{"formula": "CsKRbBiF6", "sg": "R3", "xc": "PBEsol+D3(BJ)", "remark": "doubtful", "harmonic mean of the directional hole effective masses [m_0]": 2.891}
{"formula": "Au3Cu", "sg": "P4/mmm", "xc": "SevenNet-l3i5 (machine-learned potential)", "lowest ω_opt(Γ) (< 0 if imaginary) [cm-1]": 50.14}
{"formula": "ScTiN", "sg": "P3m1", "xc": "DFT-HSE06", "cell volume per atom [Å3/atom]": 14.0}
{"formula": "Hf3TiN4", "sg": "P4/mmm", "xc": "SCAN", "cell volume per atom [Å3/atom]": 11.0}